Within optPBE-vdW, U₄Te₃O₄ in I4/mmm (remark: doubtful) is found to have a theoretical E_g of 0.00 eV.
Ta₈Cd in I4/mmm was studied in PBEsol, where its theoretical E_g equals 0.00 eV.
Within LAK, Ca₂SnO₄ in Pbam ((010) biaxial strain, ε = +3%) is found to have a theoretical E_g of 3.22 eV. When unstrained Ca2SnO4 (Pbam) is measured, the band gap is 5.05 eV.
Within HSE06, ordered Mg₀.₅Zn₀.₅S₀.₅Se₀.₅ in Pm ((001) biaxial strain, ε = +1.6%) is found to have a theoretical E_g of 3.11 eV.